Formula; Space group; Functional; Result; experiment
intermetallic Mg7In5; C2/m; DFT (r2SCAN); "density 4.46 g/cm³; energy above competing phases 46 meV/atom; cohesive energy 2.08 eV/atom; states at Fermi level 0.38 per eV per atom"; -
Cs2AgAlF6; Fm-3m; DFT (r2SCAN); "density 5.20 g/cm³; energy above competing phases -21 meV/atom; cohesive energy 4.37 eV/atom"; -
iron silicide (Fe5Si3); R-3m; DFT (r2SCAN); "density 7.24 g/cm³; energy above competing phases 17 meV/atom; cohesive energy 4.90 eV/atom; states at Fermi level 0.15 per eV per atom"; Fe5Si3 (hexagonal, P63/mcm): density = 6.55 g/cm³
CdSnGeAsP; I41md; r2SCAN+rVV10; "density 5.22 g/cm³; energy above competing phases 89 meV/atom; cohesive energy 3.14 eV/atom; states at Fermi level 0.21 per eV per atom"; -